First-principles data

At the DFT-r2SCAN level, BaHg2O2Cl2 (P4/mbm) shows an electronic permittivity of 4.05, an ionic permittivity of 8.00, a refractive index of 2.01, a birefringence of 0.060, a reflectance below the gap of 0.113 and an electronic polarisability of 18.5 Å³ per formula unit.
According to DFT-r2SCAN, CaY4Si3O13 (P6_3) has an electronic permittivity of 3.39, an ionic permittivity of 12.9, a refractive index of 1.84, a birefringence of 0.008, a reflectance below the gap of 0.088 and an electronic polarisability of 27.2 Å³ per formula unit. Experiment gives CaY4Si3O13 (P63/m) a refractive index of 1.831 (single crystal, in the basal plane, 300 K, Nd-doped).
At the DFT-r2SCAN level, La3CuO6 (P2/m) shows an electronic permittivity of 5.31, an ionic permittivity of 13.1, a refractive index of 2.30, a birefringence of 0.377, a reflectance below the gap of 0.156 and an electronic polarisability of 20.9 Å³ per formula unit.
According to r2SCAN and r2SCAN+rVV10, Bi3SbTe6 (R-3m) has an electronic permittivity of 26.6, an ionic permittivity of 62.0, a refractive index of 5.16, a birefringence of 1.107, a reflectance below the gap of 0.456 and an electronic polarisability of 73.8 Å³ per formula unit.